## bare Mo(110) surface, surface Mo atom (bonded to H and 10 Mo; level with the adsorbate-free surface's top heavy atom; one of 4 alike) beside reacted SiH3(NMe2) (split into C2H6NSi (on Mo) and 3 × H (on Mo)), coverage = 0.89/nm2
r2SCAN+rVV10 results
remark: other products may be lower
d_Mo-H: 1.98 Å
minimum Mo–Mo bond length: 2.66 Å
d_max(Mo–Mo): 3.16 Å